DFT results

HSE06 on r²SCAN+rVV10 geometries run on parallel bilayer of GaSe-type AlSe in AbbA BccB stacking, anion positions in capital letters, lowest atomic plane first (remark: not checked against measurements) finished: VB maximum position w.r.t. the vacuum above the slab (at 0.21 of the Γ→K segment) = -6.095 eV, layer-projected weight of the valence band maximum (VBM) on layer 1 from the bottom = 50 %, layer-projected weight of the valence band maximum (VBM) on layer 2 from the bottom = 50 %, CB edge position (M point) vs. top vacuum level = -3.768 eV, fraction of the CBM state localized on layer 1 from the bottom = 45 %, fraction of the CBM state localized on layer 2 from the bottom = 55 %
DFT-r2SCAN run on amorphous-phase Ga2O3, O atom (bonded to 3 Ga; 2.82 Å from the defect) at an O vacancy (charge +2; the missing O was bonded to 4 Ga; nearest metals Ga at 2.1 Å, Ga at 2.2 Å, Ga at 2.3 Å, Ga at 2.5 Å and Ga at 3.4 Å) (remark: such values missed their lab check; a learned potential made the glass) finished: ¹⁷O C_Q = 5.53 MHz, EFG asymmetry parameter η = 0.18
DD-r²SCAN run on cubic Y2O3, Cu_{Y} center, Y site type: 6 × O at mean 2.28 Å, spin polarization 2 μB at q = 0 and 1 μB at q = -1, metastable minimum used for q = 0 (remark: the host also self-traps holes; such values missed their lab check) finished: 0 K emission peak width (FWHM) for capture of a VBM hole by the -1 charge state = 0.50 eV
DFT-r2SCAN run on amorphous In-Ga-Zn-O (In:Ga:Zn = 2:1:1), In atom (neighbours O at 2.12, 2.18, 2.21 and 2.31 Å; H at 1.74 Å; nearest metal Ga at 3.02 Å; 1.74 Å from the defect) at an O vacancy with one H 2.1 Å away (charge -1; as H on metal; the missing O was bonded to 2 In and 1 Ga; the metals nearest to the vacant site are Ga at 1.5 Å, In at 1.7 Å, In at 2.3 Å, Ga at 3.8 Å and In at 3.9 Å) (remark: such values missed their lab check, which had only other elements; a learned potential made the glass; metals trap two of the electrons, and in HSE06 such forms are almost never as stable as charge +1) finished: QCC C_Q for In-115 = -398 MHz, EFG asymmetry parameter η = 0.32
DFT-HSE06 run on a Si dangling bond (backed by three Si) with added F near the interface of HfO2/SiO2 on Si(001), 0.6 Å into the Si from interface 1, the upper (001) face of Si against SiO2 (remark: one site in one model; the site was built around H, so may be tight; a lower structure may be missing; not checked against measurements) finished: energy released on binding a free F atom, with the defect in charge state 0 both before and after = 5.66 eV, E_bind (isolated F atom reference, E_F = E_VBM(Si), > 0 if bound) = 5.66 eV, energy required to remove F as a free atom with E_F at the center of the Si bandgap = 5.66 eV, BE relative to gas-phase atomic F (E_C − E_F = 0 in Si, positive = favorable binding) = 5.35 eV
transition-state theory on r²SCAN+rVV10 run on vitreous GeS2, reaction S-S + NH3 → S-NH2 + H-S of one molecule with one S-S bond, chosen typical bond 2.06 Å, attacked S 1×S + 1×Ge, leaving S 1×S + 1×Ge at 94° to the bond (remark: not checked against measurements; a learned potential made the glass; other bonds change too; the highest of 2 saddles; includes the molecule's move from another atom, where it may react more easily; no tunnelling or back reaction) finished: log10 of the pre-exponential factor in s⁻¹ at 25 °C, including the zero-point contribution = 12.8, log10 rate coefficient (s⁻¹, molecule already at the bond, 400 °C) = -3.2, log10 of the pre-exponential factor in s⁻¹ at 400 °C, including the zero-point contribution = 12.8, log10 rate coefficient (s⁻¹, molecule already at the bond, 900 °C) = 3.6, log10 of the pre-exponential factor in s⁻¹ at 900 °C, including the zero-point contribution = 12.7
ωB97M-V//ωB97X-D3(BJ) run on gaseous MgCl(NEtMe), name: chloro(ethylmethylamido)magnesium finished: Mg(3s) character of the attached electron's orbital at the anion's equilibrium geometry = 59 %, Cl(3p) character of the attached electron's orbital at the anion's equilibrium geometry = 5 %, residual weight of the relaxed anion's extra-electron orbital after projecting out the occupied free-atom shells = 27 %, excess-electron orbital RMS radius (optimised anion) = 2.4 Å
DFT-HSE06 run on zinc-blende GaAs, Mn_{Ga} center, charge 0, spin 2, about C3v symmetry, nucleus: As with 3 Ga at 2.43 to 2.44 Å and 1 Mn at 2.50 Å, 2.5 Å from the atom with the most spin, mean of 3 alike (remark: the isotropic part lacks core polarization; in a test radical the isotropic part was over 25% off the all-electron value) finished: ⁷⁵As isotropic hyperfine coupling constant a_iso = 5.10 MHz, axial hyperfine interaction parameter b for ⁷⁵As (where A∥ = a + 2b) = -3.51 MHz
DFT-HSE06 run on zinc-blende InP, Ru_{In} center, net spin moment: 0 μB for charge +1, 1 μB for charge 0 (remark: from an extrapolated curve; such barriers missed their lab check, and real ones can be far lower) finished: classical activation energy for electron capture at charge +1, from the CC diagram = 0.13 eV
HSE06 ΔSCF on r²SCAN geometries run on amorphous In-Ga-Zn-O (In:Ga:Zn = 3:2:1), In atom (with a share of the trapped electrons; neighbours O at 2.05, 2.09 and 2.23 Å; nearest metal Ga at 2.62 Å; 2.1 Å from the defect) at an O vacancy holding one H (charge -1; as H on metal; the missing O was bonded to 2 In, 1 Ga and 1 Zn; nearest metals Ga at 2.1 Å, In at 2.1 Å, Zn at 2.5 Å, In at 2.5 Å and In at 3.6 Å) (remark: not checked against measurements; a learned potential made the glass; metals trap two of the electrons, and in HSE06 such forms are almost never as stable as charge +1; includes a lasting rearrangement of the glass; without the cell's charged background, about 0.2 eV higher per unit of positive charge) finished: In 3d XPS binding energy shift vs. the mean over In atoms in the defect-free film = -0.16 eV
ωB97M-V/SMD//B3LYP-D4 run on cleavage of the In–O bond by HCl in water for the InCl2(H2O)-OIn(OH)2(H2O) cluster model of In2O3, explicit solvation by 3 further H2O, 1 mol/L etchant with its constituents already together, a pathway other than the lowest identified, initiated by coordination of the new group to the metal (remark: this method missed its lab check; the metal has fewer neighbors than in many solids, so may react far more easily than its film; the metal may hold too few waters; ωB97M-V's barriers on metals are below measured ones; forms with a further bridge, which can be much lower, were left out) finished: largest free energy barrier at 25 °C measured from the reactants or any preceding minimum = 53.0 kJ mol⁻¹
r²SCAN ΔSCF on r²SCAN+rVV10 geometries run on clean NiSi(010) slab (Miller indices referred to the Pnma cell with b shortest), surface Si atom (bonded to 4 Ni and Si, and to O of the adsorbate; level with the adsorbate-free surface's top heavy atom) beside intact adsorbed dicobalt hexacarbonyl tert-butylacetylene, coverage 0.44 × 10¹⁴ cm⁻² (remark: its lab check passed, but had no case like this; the thin slab distorts; the surface is metastable, as it has a lower form; partly dissociated, with a bond stretched by over 18%; a bond of the surface opens) finished: BE(Si 2p3/2) relative to the Fermi edge with single-line experimental calibration = 99.92 eV, Si 2p3/2 core-level shift with respect to the substrate line = 0.36 eV, initial-state term of ΔE_B(Si 2p3/2) relative to the substrate line = 0.26 eV, final-state term of ΔE_B(Si 2p3/2) relative to the substrate peak = 0.10 eV